C18H14N4O2S in P-1 | r2SCAN+rVV10 | field gradient Vzz (S) -23.3 ×10²¹ V/m² | field gradient's asymmetry (S) 0.85 | quadrupole coupling size (S) 39.1 MHz | highest NQR line (S) 21.8 MHz
Y2AgIn3 in P3m1 | DFT (r2SCAN) | permittivity at 633 nm (ε1) 2.1 | permittivity at 633 nm (ε2) 28
BiGaO3 in P4mm | r2SCAN shifted to the HSE06 gap | refractive index at 589 nm (across c) 2.40 | refractive index at 589 nm (along c) 2.22
Y6Ir2O in P2_1/c | DFT (r2SCAN) | nearest neighbours (Y–O) 2.41 Å | nearest neighbours (Y–Ir) 2.73 Å
Fe2PoBr8 in C2/m | r2SCAN+U+rVV10 | energy above hull 100 meV/atom | density 4.55 g/cm³ | formation energy with spin-orbit coupling -0.553 eV/atom
Sr4MgAg3 in Pmm2 | DFT (r2SCAN) | states at the Fermi level per eV per atom of its element (Sr 4d) 0.70 | states at the Fermi level per eV per atom of its element (Ag 4d) 0.024
Sr8Ca3 in C2/m | DFT (r2SCAN) | magnetisation 0.037 T | spin polarisation at Fermi level -23 %
Sr2Mg3Zn in R-3m | DFT (r2SCAN) | volume 28.9 Å³/atom
Cs3K2TcO6 in C2/m | r2SCAN shifted to the HSE06 gap | refractive index at long wavelengths 2.11 | electronic permittivity 4.47 | refractive index at 589 nm 2.29 | birefringence at long wavelengths 0.093 | birefringence at 589 nm 0.166 | Abbe number 6.8
Ag5Al in C2/m | DFT (r2SCAN) | bulk modulus 108 GPa
Ir2CuB in Cmcm | DFT (r2SCAN) | mean Bader basin volume (Ir) 15.7 Å³ | mean Bader basin volume (Cu) 10.2 Å³ | mean Bader basin volume (B) 5.7 Å³
RaSn2O2(OH)2 in P21/m | r2SCAN+rVV10 | formation energy -1.73 eV/atom